HgZn3S3Te (R3m), +1.6% uniaxial strain along [1-100] | r2SCAN meta-GGA | unit-cell parameter c 40.19 Å | ρ 5.566 g/cm³ | mean nearest-neighbour distance 2.411 Å | minimum first-shell coordination distance d_min of Hg 2.498 Å | maximum first-shell Hg–neighbour separation r_max 2.788 Å | average strain perpendicular to the loading direction -0.549 %
AlBAs2 (P-4m2), biaxially strained by -2% in the (100) plane | r2SCAN meta-GGA | unit-cell parameter c 10.55 Å | ρ 4.449 g/cm³ | mean nearest-neighbour distance 2.216 Å | minimum first-shell coordination distance d_min of As 2.121 Å | maximum first-shell As–neighbour separation r_max 2.385 Å | out-of-plane strain ε_⊥ for the (100) orientation 1.043 %
ZrRh2Ga (Immm) | r2SCAN meta-GGA (remark: doubtful: two programs disagree under PBEsol) | unit-cell parameter c 6.969 Å
KIF2 (P63/mmc), -3% biaxial strain in the (10-10) plane | HSE06 hybrid DFT | unit-cell parameter c 12.24 Å | ρ 3.273 g/cm³ | mean nearest-neighbour distance 2.248 Å | minimum first-shell coordination distance d_min of K 2.709 Å | maximum first-shell K–neighbour separation r_max 2.774 Å | out-of-plane strain ε_⊥ for the (10-10) orientation 2.914 %